First-principles data

Zn on 6H-SiC(0001) | r2SCAN | interface energy per unit area: 1.65 J m⁻²
VAu2–InGaP2 (001) interface | r2SCAN | interface energy per unit area: 0.63 J m⁻²
Nb on CdS(0001) | r2SCAN | interface energy per unit area: -0.59 J m⁻²
V5Si3–Si (110) interface, with Mg segregation | r2SCAN | interface energy per unit area: 1.37 J m⁻²
ZrC on 3C-SiC(110) | r2SCAN | interface energy per unit area: 2.36 J m⁻²
PtSb–4H-SiC (0001) interface | r2SCAN | interface energy per unit area: 0.88 J m⁻²
Ti–O-terminated diamond (111) interface | r2SCAN | interface energy per unit area: -5.97 J m⁻²
ErS on c-BN(110) | r2SCAN | interface energy per unit area: 2.31 J m⁻²
ScSb–ZnO (0001) interface | r2SCAN | interface energy per unit area: -2.93 J m⁻²
ZrZn–InAlAs2 (110) interface | r2SCAN | interface energy per unit area: 0.10 J m⁻²
Y3Si5–Si (110) interface, with N segregation | r2SCAN | interface energy per unit area: 0.45 J m⁻²
ZrSi2–Si (110) interface, with Sn segregation | r2SCAN | interface energy per unit area: 1.28 J m⁻²